Compound; System; Method; Remark; Result
amorphous InGaZnO4 with a low mass density of 5.53 g cm⁻³; "O atom (bonded to 2 In and 2 Zn; to 2 In and 1 Zn without the defect; 3.33 Å from the defect) at an O vacancy (charge +2; the missing O was bonded to 2 In and 1 Ga; nearest metals In at 2.1 Å, In at 2.5 Å, Ga at 2.6 Å, Ga at 3.2 Å and Zn at 3.6 Å)"; r2SCAN; "such values missed their lab check; a learned potential made the glass; includes a lasting rearrangement of the glass"; "quadrupole coupling C_Q of ¹⁷O 2.89 MHz; field-gradient asymmetry η 0.40"
F-decorated asymmetric Σ75 (3 -4 0)/(2 -11 10) GB (52.2°) in fcc Rh; lowest-energy configuration found, 3.69 solute atoms/nm²; r2SCAN; "not checked against measurements; the solute changed the boundary's structure"; segregation energy from its most stable site in bulk Rh (negative if bound) (mean per solute atom) -2.23 eV
amorphous gallium zinc oxide with an atomic Ga:Zn ratio of 2:1; "O atom (neighbours Ga at 1.86 Å (which has 4 O), Ga at 1.86 Å (4 O), Ga at 1.99 Å (4 O); 2.73 Å from the defect) at an O vacancy (charge +1; the missing O was bonded to 2 Ga and 1 Zn; nearest metals Zn at 1.6 Å, Ga at 1.7 Å, Ga at 3.1 Å, Ga at 3.3 Å and Ga at 3.3 Å)"; LAK on r²SCAN geometries; "not checked against measurements; a learned potential made the glass; this form is never the stable one in HSE06"; "isotropic ¹⁷O hyperfine coupling -115 MHz; principal ¹⁷O hyperfine value (smallest in size) -106 MHz; principal ¹⁷O hyperfine value (middle in size) -106 MHz; principal ¹⁷O hyperfine value (largest in size) -134 MHz"
conversion of adsorbed CH2CH and adsorbed oxygen into adsorbed C2H2 and adsorbed OH on Mo(111); -; optB88-vdW//rev-vdW-DF2; the same calculation in rev-vdW-DF2 missed its lab check; activation barrier from the separately adsorbed reactants 1.05 eV
GaN, layered hexagonal, buckling suppressed by constraint, Sc dopant on 50% of cation sites; in-plane cell vectors of the wurtzite phase's (0001) plane scaled by -3% biaxial strain, one special quasi-random Ga24Sc24N48 cell; r2SCAN; not checked against measurements; "lattice constant a 3.282 Å; lattice constant c 4.961 Å"
amorphous Ga-Zn oxide (Ga:Zn = 5:1); O atom (bonded to 3 Ga at 1.88 to 1.99 Å), defect-free, quenched sample 2; LAK on r²SCAN geometries; "such values missed their lab check; a learned potential made the glass"; quadrupole coupling C_Q of ¹⁷O 4.55 MHz
a-SiO2 (4.1 OH/nm²); "reaction O-H* + AlMe2(OiPr) → O-AlMe(OiPr)* + CH4 (AlMe2(OiPr) = isopropoxodimethylaluminium) at a full inhibitor layer of acetic acid (bound by AcOH + OH* → C2H3O2* + H2O; 3.4 per nm²), less one molecule per cell,, in-plane cell area 1.45 nm²"; optB88-vdW//r²SCAN+rVV10; "not checked against measurements; one patch of a glass that a learned potential made; the slab has a lower form"; "transition-state energy (relative to the separated reactants) -0.74 eV; activation barrier (from the adsorbed state) 0.72 eV; shift of the transition-state energy by the inhibitor (inhibited less uninhibited surface, each at its best site) 0.40 eV; reaction energy (from the separated reactants to the adsorbed products) -2.55 eV; reaction energy (from the separated reactants to the separated products) -2.67 eV"
yttrium–silver neutral-atom pair in isolation; Φ = V/V_C, with V_C the bare-nucleus Coulomb repulsion, lowest electronic state found; scalar-relativistic r²SCAN; not checked against measurements; "screening function (0.3 Å apart) 0.123; screening function (0.35 Å apart) 0.0983; screening function (0.4 Å apart) 0.0790; screening function (0.45 Å apart) 0.0626; screening function (0.5 Å apart) 0.0505; screening function (0.6 Å apart) 0.0345"